Q: What does G0W0@ωB97X-D3(BJ)//ωB97X-D3(BJ) give for gaseous ZnH(OMe) (name: hydrido(methoxo)zinc) (remark: not checked against measurements)?
A: The ionization energy of occupied level 8, counted from the highest, degenerate levels grouped is 17.8 eV, the ionization energy of occupied level 9, counted from the highest, degenerate levels grouped is 21.8 eV and the ionization energy of occupied level 10, counted from the highest, degenerate levels grouped is 29.8 eV.

Task: estimate the G0W0@ωB97X-D3(BJ)//ωB97X-D3(BJ) result for gaseous In(NMe2)3 (name: tris(dimethylamido)indium) (remark: not checked against measurements).
Answer: ionization energy of occupied level 8, counted from the highest, degenerate levels grouped 15.1 eV, ionization energy of occupied level 9, counted from the highest, degenerate levels grouped 15.5 eV, ionization energy of occupied level 10, counted from the highest, degenerate levels grouped 16.3 eV, ionization energy of occupied level 11, counted from the highest, degenerate levels grouped 19.6 eV, ionization energy of occupied level 12, counted from the highest, degenerate levels grouped 22.5 eV and ionization energy of occupied level 13, counted from the highest, degenerate levels grouped 22.6 eV

Q: What does G0W0@ωB97X-D3(BJ)//ωB97X-D3(BJ) give for gaseous SiH(NHMe) (name: hydrido(methylamido)silicon) (remark: not checked against measurements)?
A: The ionization energy of occupied level 8, counted from the highest, degenerate levels grouped is 22.3 eV and the ionization energy of occupied level 9, counted from the highest, degenerate levels grouped is 27.7 eV.

Q: What does G0W0@ωB97X-D3(BJ)//ωB97X-D3(BJ) give for gaseous Te(NH2)(NEt2) (name: amido(diethylamido)tellurium) (remark: not checked against measurements)?
A: The ionization energy of occupied level 8, counted from the highest, degenerate levels grouped is 13.8 eV, the ionization energy of occupied level 9, counted from the highest, degenerate levels grouped is 14.5 eV, the ionization energy of occupied level 10, counted from the highest, degenerate levels grouped is 15.4 eV, the ionization energy of occupied level 11, counted from the highest, degenerate levels grouped is 15.8 eV, the ionization energy of occupied level 12, counted from the highest, degenerate levels grouped is 16.1 eV and the ionization energy of occupied level 13, counted from the highest, degenerate levels grouped is 16.5 eV.

Task: estimate the G0W0@ωB97X-D3(BJ)//ωB97X-D3(BJ) result for gaseous TeH(iPr) (name: hydrido(isopropyl)tellurium) (remark: not checked against measurements).
Answer: ionization energy of occupied level 8, counted from the highest, degenerate levels grouped 15.3 eV, ionization energy of occupied level 9, counted from the highest, degenerate levels grouped 15.9 eV, ionization energy of occupied level 10, counted from the highest, degenerate levels grouped 18.6 eV, ionization energy of occupied level 11, counted from the highest, degenerate levels grouped 20.3 eV, ionization energy of occupied level 12, counted from the highest, degenerate levels grouped 22.7 eV and ionization energy of occupied level 13, counted from the highest, degenerate levels grouped 25.3 eV

Q: What does G0W0@ωB97X-D3(BJ)//ωB97X-D3(BJ) give for gaseous Pb(OH)4 (name: tetrahydroxolead) (remark: not checked against measurements)?
A: The ionization energy of occupied level 8, counted from the highest, degenerate levels grouped is 31.1 eV.

Q: What does G0W0@ωB97X-D3(BJ)//ωB97X-D3(BJ) give for gaseous MgCl(NCO) (name: chloro(isocyanato)magnesium) (remark: not checked against measurements)?
A: The ionization energy of occupied level 8, counted from the highest, degenerate levels grouped is 28.2 eV and the ionization energy of occupied level 9, counted from the highest, degenerate levels grouped is 33.3 eV.

Task: estimate the G0W0@ωB97X-D3(BJ)//ωB97X-D3(BJ) result for gaseous SnCl2(NMe3) (name: dichloro(trimethylamine)tin) (remark: not checked against measurements).
Answer: ionization energy of occupied level 8, counted from the highest, degenerate levels grouped 14.0 eV, ionization energy of occupied level 9, counted from the highest, degenerate levels grouped 14.3 eV, ionization energy of occupied level 10, counted from the highest, degenerate levels grouped 14.8 eV, ionization energy of occupied level 11, counted from the highest, degenerate levels grouped 15.2 eV, ionization energy of occupied level 12, counted from the highest, degenerate levels grouped 17.1 eV and ionization energy of occupied level 13, counted from the highest, degenerate levels grouped 17.7 eV